DFT results

r²SCAN predicts that amorphous Co72Ta12B11Fe5 (remark: a learned potential made the glass) has a density (d) of 10.17 g/cm3, a ⟨CN⟩ of 12.3, a mean bond length of 2.513 Å and a formation energy per atom of 0.0316 eV/atom. r2SCAN+rVV10 predicts that amorphous Sb9Se75Te16 (remark: a learned potential made the glass) has a density (d) of 4.781 g/cm3, an elastic modulus (E) of 15.7 GPa, a mean bond length of 2.521 Å and a formation energy per atom of 0.0451 eV/atom.